With r²SCAN+rVV10, we obtain for HfSnS3 in Pnma, no. 62 a BTE-calculated LTC along the a axis at 300 K using r2SCAN of 0.99 W m⁻¹ K⁻¹, a component of the lattice thermal conductivity tensor along b at 300 K (DFT-r2SCAN, BTE) of 4.55 W m⁻¹ K⁻¹, a κL along c at 300 K (r2SCAN-BTE) of 0.73 W m⁻¹ K⁻¹, a phonon mean free path at 50% cumulative lattice thermal conductivity at 300 K (BTE, r2SCAN) of 23.1 nm, a direction-averaged phonon thermal conductivity of the isotopically pure crystal at 300 K from the Boltzmann transport equation with r2SCAN of 2.12 W m⁻¹ K⁻¹ and a four-phonon scattering rate of heat-carrying phonons normalized to their total rate at 300 K (Boltzmann equation, r2SCAN functional) of 15.0 %. Calculations on Ti2Ni3Cu3 in R32 with DFT-r2SCAN yield a bulk modulus K of 179 GPa.